[LAK on r²SCAN geometries] amorphous ternary oxide containing indium and zinc in a mole ratio of 1 to 3, H atom (of a hydroxyl; nearest O at 0.983 and 1.85 Å; its O has Zn at 1.93 Å (which has 4 O), Zn at 2.06 Å (3 O), In at 2.34 Å (6 O)) at interstitial H (charge -1; as a hydroxyl; nearest metals Zn at 2.2 Å, Zn at 2.4 Å, Zn at 2.4 Å, In at 2.6 Å and Zn at 2.7 Å) (remark: such values missed their lab check, which had only other elements; a learned potential made the glass; it may ionize in a larger cell; metals trap two of the electrons, and in HSE06 such forms are almost never as stable as charge +1; includes a lasting rearrangement of the glass): quadrupole coupling C_Q of ²H = 0.234 MHz, field-gradient asymmetry η = 0.08